Q: What does HSE06 + spin-orbit coupling give for NiSiTe [Pca21]?
A: The Seebeck coefficient along c at zero doping and T = 300 K is 30 μV/K, the Seebeck coefficient along c at zero doping and T = 600 K is 52 μV/K and the Seebeck coefficient along c at zero doping and T = 900 K is 58 μV/K.

Task: estimate the r2SCAN + spin-orbit coupling result for HfCu$_{2}$Ba$_{2}$S$_{5}$ [C2/m] (remark: The undoped crystal's own electrons and holes change the coefficient by 10 μV/K or more up to 10¹⁹ per cm³ at 600 K and up to 10²⁰ at 900 K, and the second set's often at heavier doping and lower temperature too. Those values, of which some even have their sign reversed, hang on the gap, and on giving electrons and holes the same relaxation time. r2SCAN usually makes a gap too narrow. HSE06 gives these bands a gap of 1.07 eV).
Answer: Seebeck coefficient α (undoped, direction of maximum σ, T = 300 K) -186 μV/K, Seebeck coefficient α (undoped, direction of maximum σ, T = 600 K) -200 μV/K, Seebeck coefficient α (undoped, direction of maximum σ, T = 900 K) -199 μV/K, intrinsic thermopower along the second most conductive direction at 300 K -257 μV/K, intrinsic thermopower along the second most conductive direction at 600 K -42 μV/K and intrinsic thermopower along the second most conductive direction at 900 K 62 μV/K

Task: estimate the r2SCAN + spin-orbit coupling result for niobium dioxide [I4$_{1}$/a] (remark: The undoped crystal's own electrons and holes change the coefficient by 10 μV/K or more up to 10¹⁹ per cm³ at 600 K and up to 10²⁰ at 900 K, and the second set's often at heavier doping and lower temperature too. Those values, of which some even have their sign reversed, hang on the gap, and on giving electrons and holes the same relaxation time. r2SCAN usually makes a gap too narrow. HSE06 gives these bands a gap of 1.27 eV).
Answer: Seebeck coefficient S of the undoped material at 300 K -584 μV/K, Seebeck coefficient S of the undoped material at 600 K -363 μV/K and Seebeck coefficient S of the undoped material at 900 K -282 μV/K

Task: estimate the r2SCAN + spin-orbit coupling result for silver(I) sulfide [Cmcm].
Answer: Seebeck coefficient S of the undoped material at 900 K -328 μV/K